Computed values

Q: What does DFT-r2SCAN give for an As_Si center (next to 3 Co, 5 Hf and 1 Si) in Hf₃CoSi₃ in C2/m (1 out of 18)?
A: The lattice parameter along the a axis is 9.819 angstrom, the b is 3.809 angstrom, the cell length c is 12.67 angstrom, the ⟨dNN⟩ (dopant site, 9-fold coordination) is 2.593 angstrom and the lattice volume change on a per-atom basis is 0.265 %.

Q: What does DFT-r2SCAN give for a P_Ge center (site 4 of 5) in SnGe₅ in P6₃mc (1 out of 40)?
A: The lattice parameter along the a axis is 4.117 angstrom, the cell length c is 20.29 angstrom, the ⟨dNN⟩ (dopant site, 4-fold coordination) is 2.466 angstrom and the lattice volume change on a per-atom basis is -0.218 %.

Task: estimate the DFT-r2SCAN result for MgSc₃N in P1.
Answer: lattice parameter along the a axis 3.216 angstrom, b 5.595 angstrom and cell length c 10.72 angstrom

Q: What does DFT-r2SCAN give for B substituting for Zn (site 3 of 6) in Mg2Zn6S7Se in P3m1 (1 in 18)?
A: The lattice parameter along the a axis is 3.871 angstrom, the cell length c is 25.18 angstrom, the ⟨dNN⟩ (dopant site, 4-fold coordination) is 2.080 angstrom and the lattice volume change on a per-atom basis is -1.419 %.

Task: estimate the DFT-r2SCAN result for a Pb_P center (site 3 of 4) in beta-zinc diphosphide (1 out of 16).
Answer: lattice parameter along the a axis 8.969 angstrom, b 7.332 angstrom, cell length c 7.563 angstrom, ⟨dNN⟩ (dopant site, 4-fold coordination) 2.659 angstrom and lattice volume change on a per-atom basis 3.080 %

Task: estimate the DFT-r2SCAN result for a Fe_Ru center in V₂Ru in I4/mmm (1 out of 9).
Answer: lattice parameter along the a axis 2.951 angstrom, cell length c 9.005 angstrom, ⟨dNN⟩ (dopant site, 8-fold coordination) 2.557 angstrom and lattice volume change on a per-atom basis -0.893 %

Q: What does DFT-r2SCAN give for a Mg_Ca center (16-fold site) in Ca₃Pt₂Ga₉ in C2/m (1 out of 6)?
A: The lattice parameter along the a axis is 13.18 angstrom, the b is 9.899 angstrom, the cell length c is 4.237 angstrom, the ⟨dNN⟩ (dopant site, 16-fold coordination) is 3.287 angstrom and the lattice volume change on a per-atom basis is -0.536 %.

Task: estimate the DFT-r2SCAN result for Nb₁₃Au₃ in Amm2.
Answer: lattice parameter along the a axis 6.706 angstrom, b 9.259 angstrom and cell length c 9.206 angstrom

Measurements on NbCo2 (Fd-3m) find a = 6.755 Å (MgCu2 type).
Task: estimate the DFT-r2SCAN result for C15 NbCo₂ in Fd3̄m.
Answer: lattice parameter along the a axis 6.672 angstrom

Q: What does r2SCAN+rVV10 give for a Nb_As center (3-fold site) in As₂Se₃ (arsenic triselenide) in C2/m (1 out of 12)?
A: The lattice parameter along the a axis is 13.55 angstrom, the b is 3.799 angstrom, the cell length c is 9.626 angstrom, the ⟨dNN⟩ (dopant site, 3-fold coordination) is 2.483 angstrom and the lattice volume change on a per-atom basis is 2.053 %.

Task: estimate the DFT-r2SCAN result for a Se_P center (site 1 of 2) in ordered GaP₀.₅As₀.₅ in P3m1 (1 out of 8).
Answer: lattice parameter along the a axis 3.950 angstrom, cell length c 12.90 angstrom, ⟨dNN⟩ (dopant site, 4-fold coordination) 2.552 angstrom and lattice volume change on a per-atom basis 1.521 %

Task: estimate the r2SCAN+rVV10 result for As substituting for Se (site 4 of 4) in SnSb4Se7 in P-3m1 (1 in 28).
Answer: lattice parameter along the a axis 4.053 angstrom, cell length c 22.60 angstrom, ⟨dNN⟩ (dopant site, 6-fold coordination) 2.899 angstrom and lattice volume change on a per-atom basis -0.819 %

Q: What does DFT-r2SCAN give for BaCaCdSb₂ in Cmc2₁?
A: The lattice parameter along the a axis is 4.752 angstrom, the b is 18.84 angstrom and the cell length c is 7.479 angstrom.

Q: What does DFT-r2SCAN give for Ba₂NiGe in R3m?
A: The lattice parameter along the a axis is 4.331 angstrom, the cell length c is 26.87 angstrom, the density is 4.635 g/cm³, the mean NN distance is 2.890 angstrom and the shortest interatomic distance d_min is 2.500 angstrom.

Task: estimate the DFT-r2SCAN result for a Pt_Nb center in D022 niobium trialuminide (1 out of 9).
Answer: lattice parameter along the a axis 3.849 angstrom, cell length c 8.461 angstrom, ⟨dNN⟩ (dopant site, 12-fold coordination) 2.801 angstrom and lattice volume change on a per-atom basis -0.280 %

Task: estimate the DFT-r2SCAN result for an Al_Ge center in ordered Ge₀.₂Si₀.₈C in C2 (1 out of 4).
Answer: lattice parameter along the a axis 9.952 angstrom, b 4.446 angstrom, cell length c 7.045 angstrom, ⟨dNN⟩ (dopant site, 2-fold coordination) 1.997 angstrom and lattice volume change on a per-atom basis 0.028 %